Computed values

Crystal & Case & Method & Remark & Enthalpy at 298 K relative to the separated reactants [kJ/mol] \\
\hline
reactant complex of the gas-phase oxidative addition RhCp(CO) + HI → RhHCpI(CO) & singlet spin state & PBE0-D3(BJ)//ωB97X-D3(BJ) & not checked against measurements & -103.1 \\
the product complex of the gas-phase ligand exchange HfCl4 + Al(CH3)3 → Hf(CH3)Cl3 + Al(CH3)2Cl & singlet & ωB97M-V//ωB97X-D3(BJ) & not checked against measurements & -80.2 \\
post-reaction complex of the ligand exchange AlCl3 + AlH3 → AlHCl2 + AlH2Cl in the gas phase & singlet spin state & ωB97M-V//ωB97X-D3(BJ) & not checked against measurements & -143.8 \\
reactant complex of the gas-phase protolysis Pt(acac)2 + CH3OH → Pt(CH3O)(acac) + Hacac & singlet; Hacac: acetylacetone (enol), acac: acetylacetonate & PBE0-D3(BJ)//ωB97X-D3(BJ) & not checked against measurements & -28.2 \\
the product complex of the gas-phase protolysis WOF4 + HCl → WOClF3 + HF & singlet & ωB97M-V//ωB97X-D3(BJ) & not checked against measurements & -7.2 \\
prereaction complex for the ligand exchange Al(CH3)2Cl(g) + SiH2Cl2(g) → Al(CH3)Cl2(g) + SiH2ClCH3(g) & singlet spin state & ωB97M-V//ωB97X-D3(BJ) & not checked against measurements & -32.6 \\
the reactant complex of the gas-phase protolysis WCl5 + (CH3)2NNH2 → W(CH3N(CH3)NH)Cl4 + HCl & doublet & ωB97M-V//ωB97X-D3(BJ) & not checked against measurements; strong spin-orbit coupling is left out & -115.4 \\
the product complex of the gas-phase reaction Hf(N(CH3)2)3Cp + cyclo[NHSiH2NHSiH2] → Hf(cyclo[NSiH2NHSiH2])(N(CH3)2)2Cp + HN(CH3)2 & singlet; second reactant: a molecular model of a silazane ring of two Si; surface modeled: silicon nitride & r²SCAN-D4//ωB97X-D3(BJ) & not checked against measurements; a structure keeps a stray imaginary mode & -71.8 \\